Lu2S2Te (Immm), P_S, 1-in-10 replacement by PBEsol (remark: doubtful: the moment doesn't fit the electron count, so bands are partly filled on this k-mesh) => net spin magnetic moment per cell 0.878 μ_B, highest spin moment of any atom 0.245 μ_B
MnRh2S4 (I41/amd), Pt substituting for Rh, 1 in 8 by r2SCAN (remark: doubtful) => net spin magnetic moment per cell 0.223 μ_B, highest spin moment of any atom 4.177 μ_B
BeTe (beryllium telluride) (F-43m), Si_Te, 1-in-27 replacement by r2SCAN (remark: doubtful) => net spin magnetic moment per cell 2 μ_B
ZnAlSiN3 (P1), Pb_Al, 1-in-6 replacement by r2SCAN => net spin magnetic moment per cell 0.998 μ_B, highest spin moment of any atom 0.180 μ_B
wurtzite-stannite Cu2HgSiS4, Mo_Si, 1-in-4 replacement by r2SCAN => net spin magnetic moment per cell 2 μ_B
Pb3TiSn2O9 (lead titanium tin oxide) (P3m1), neutral Va_Pb (site 1 of 3), supercell of 30 atoms by MS1 => net spin magnetic moment per cell 2 μ_B, highest spin moment of any atom 0.193 μ_B
K2NiF4-type K2ZnF4, neutral Va_Zn, supercell of 35 atoms by PBEsol => net spin magnetic moment per cell 2 μ_B, highest spin moment of any atom 0.144 μ_B
AgCuF6 (silver copper fluoride) (P312), neutral O_i, supercell of 24 atoms by r2SCAN => net spin magnetic moment per cell 0.000 μ_B